Within r2SCAN+rVV10 with HSE06 band edges, monolayer ZrNCl stacked on monolayer MoSi$_2$N$_4$ (remark: this method failed a lab check: barrier for holes) is found to have a hole barrier from the lower sheet into the upper of 1.46 eV.
Within r2SCAN+rVV10 with HSE06 band edges, monolayer ScOBr stacked on monolayer W$_{0.75}$Mo$_{0.25}$Se$_2$ (remark: this method failed a lab check: barrier for holes) is found to have a hole barrier from the lower sheet into the upper of 2.81 eV.
LaOI on BiBrTe was studied in r2SCAN+rVV10 with HSE06 band edges (remark: this method failed a lab check: barrier for holes), where its hole barrier from the lower sheet into the upper equals 1.09 eV.
monolayer BiClTe stacked on monolayer Bi$_2$Te$_3$ was studied in r2SCAN+rVV10 with HSE06 band edges (remark: this method failed a lab check: barrier for holes), where its hole barrier from the lower sheet into the upper equals 0.343 eV.
Within r2SCAN+rVV10 with HSE06 band edges, PtSeS on PtSTe (remark: this method failed a lab check: barrier for holes) is found to have a hole barrier from the lower sheet into the upper of 1.40 eV.
MgBr2 on PbBi2Te4 was studied in r2SCAN+rVV10 with HSE06 band edges (remark: this method failed a lab check: barrier for holes), where its hole barrier from the lower sheet into the upper equals 2.55 eV.
Within r2SCAN+rVV10 with HSE06 band edges, monolayer MoTe$_2$ stacked on monolayer PtTeS (remark: unreliable, as it has next to no gap; this method failed a lab check: barrier for holes) is found to have a hole barrier from the lower sheet into the upper of -1.02 eV.
Within r2SCAN+rVV10 with HSE06 band edges, monolayer PtS$_2$ stacked on monolayer W$_{0.5}$Mo$_{0.5}$Se$_2$ (remark: this method failed a lab check: barrier for holes) is found to have a hole barrier from the lower sheet into the upper of 1.38 eV.
monolayer GaTe stacked on monolayer MoTe$_2$ was studied in r2SCAN+rVV10 with HSE06 band edges (remark: this method failed a lab check: barrier for holes), where its hole barrier from the lower sheet into the upper equals 0.553 eV.
monolayer PtTeS stacked on monolayer W$_{0.25}$Mo$_{0.75}$Se$_2$ was studied in r2SCAN+rVV10 with HSE06 band edges (remark: this method failed a lab check: barrier for holes), where its hole barrier from the lower sheet into the upper equals 0.812 eV.
Within r2SCAN+rVV10 with HSE06 band edges, PbO on Sb2Te3 (remark: this method failed a lab check: barrier for holes) is found to have a hole barrier from the lower sheet into the upper of 0.399 eV.
WTeS on MoTeSe was studied in r2SCAN+rVV10 with HSE06 band edges (remark: this method failed a lab check: barrier for holes), where its hole barrier from the lower sheet into the upper equals 0.236 eV.
Within r2SCAN+rVV10 with HSE06 band edges, monolayer InSe stacked on monolayer SnSe$_2$ (remark: this method failed a lab check: barrier for holes) is found to have a hole barrier from the lower sheet into the upper of -0.0159 eV.
Within r2SCAN+rVV10 with HSE06 band edges, monolayer SnO stacked on monolayer WSi$_2$N$_4$ (remark: this method failed a lab check: barrier for holes) is found to have a hole barrier from the lower sheet into the upper of 0.367 eV.
Within r2SCAN+rVV10 with HSE06 band edges, monolayer GeH stacked on monolayer In2Se3-up (remark: unreliable, as it has next to no gap; this method failed a lab check: barrier for holes) is found to have a hole barrier from the lower sheet into the upper of -1.29 eV.
monolayer CdCl$_2$ stacked on monolayer BiOBr was studied in r2SCAN+rVV10 with HSE06 band edges (remark: this method failed a lab check: barrier for holes), where its hole barrier from the lower sheet into the upper equals 1.04 eV.
monolayer Bi$_2$Te$_3$ stacked on monolayer TiNBr was studied in r2SCAN+rVV10 with HSE06 band edges (remark: unreliable, as it has next to no gap; this method failed a lab check: barrier for holes), where its hole barrier from the lower sheet into the upper equals -1.20 eV.
Within r2SCAN+rVV10 with HSE06 band edges, monolayer ZrNCl stacked on monolayer TiNBr (remark: this method failed a lab check: barrier for holes) is found to have a hole barrier from the lower sheet into the upper of 0.453 eV.
monolayer WSi$_2$N$_4$ stacked on monolayer ZrS$_3$ was studied in r2SCAN+rVV10 with HSE06 band edges (remark: this method failed a lab check: barrier for holes), where its hole barrier from the lower sheet into the upper equals -0.916 eV.
Within r2SCAN+rVV10 with HSE06 band edges, monolayer HfS$_2$ stacked on monolayer PdS$_2$ (remark: this method failed a lab check: barrier for holes) is found to have a hole barrier from the lower sheet into the upper of 0.636 eV.
Within r2SCAN+rVV10 with HSE06 band edges, monolayer LaOI stacked on monolayer GaS (remark: this method failed a lab check: barrier for holes) is found to have a hole barrier from the lower sheet into the upper of 0.165 eV.
Within r2SCAN+rVV10 with HSE06 band edges, monolayer TiNBr stacked on monolayer PtTeS (remark: this method failed a lab check: barrier for holes) is found to have a hole barrier from the lower sheet into the upper of 0.449 eV.
monolayer LaOCl stacked on monolayer InSe was studied in r2SCAN+rVV10 with HSE06 band edges (remark: this method failed a lab check: barrier for holes), where its hole barrier from the lower sheet into the upper equals 1.60 eV.
Within r2SCAN+rVV10 with HSE06 band edges, monolayer In2Se3-tet stacked on monolayer PtO$_2$ (remark: this method failed a lab check: barrier for holes) is found to have a hole barrier from the lower sheet into the upper of -2.56 eV.
Within r2SCAN+rVV10 with HSE06 band edges, PtSTe on Mo0.25W0.75S2 (remark: this method failed a lab check: barrier for holes) is found to have a hole barrier from the lower sheet into the upper of -0.924 eV.
Within r2SCAN+rVV10 with HSE06 band edges, monolayer W$_{0.75}$Mo$_{0.25}$Te$_2$ stacked on monolayer PtTe$_2$ (remark: this method failed a lab check: barrier for holes) is found to have a hole barrier from the lower sheet into the upper of 0.350 eV.
monolayer SnSe$_2$ stacked on monolayer ZrNI was studied in r2SCAN+rVV10 with HSE06 band edges (remark: this method failed a lab check: barrier for holes), where its hole barrier from the lower sheet into the upper equals 1.12 eV.
Within r2SCAN+rVV10 with HSE06 band edges, monolayer PtS$_2$ stacked on monolayer In2Se3-oct (remark: this method failed a lab check: barrier for holes) is found to have a hole barrier from the lower sheet into the upper of 0.0132 eV.
MgAl2Se4 on SnSe2 was studied in r2SCAN+rVV10 with HSE06 band edges (remark: unreliable, as it has next to no gap; this method failed a lab check: barrier for holes), where its hole barrier from the lower sheet into the upper equals -0.935 eV.
Within r2SCAN+rVV10 with HSE06 band edges, monolayer Bi$_2$Se$_3$ stacked on monolayer MoTe$_2$ (remark: unreliable, as it has next to no gap; this method failed a lab check: barrier for holes) is found to have a hole barrier from the lower sheet into the upper of 1.12 eV.
monolayer PbFI stacked on monolayer PdSe$_2$ was studied in r2SCAN+rVV10 with HSE06 band edges (remark: this method failed a lab check: barrier for holes), where its hole barrier from the lower sheet into the upper equals 1.03 eV.
ScOBr on HfS3 was studied in r2SCAN+rVV10 with HSE06 band edges (remark: this method failed a lab check: barrier for holes), where its hole barrier from the lower sheet into the upper equals 1.57 eV.